Cu3Mo2O9 (space group Pnma) was studied in r2SCAN meta-GGA, where its bulk/shear modulus ratio equals 1.90, its longitudinal acoustic velocity equals 4.62 km/s, its v_t equals 2.57 km/s, its Debye sound velocity v_D equals 2.86 km/s, its θ_Debye equals 354 K and its minimal lattice thermal conductivity (k_min) equals 0.94 W/m·K.
Within r2SCAN meta-GGA, ZrCo2Ge2 (space group I4/mmm) (remark: metallic, and in good metals electrons carry most of the heat) is found to have a bulk/shear modulus ratio of 2.05, a longitudinal acoustic velocity of 5.67 km/s, a v_t of 3.08 km/s, a Debye sound velocity v_D of 3.44 km/s, a θ_Debye of 419 K and a minimal lattice thermal conductivity (k_min) of 1.1 W/m·K.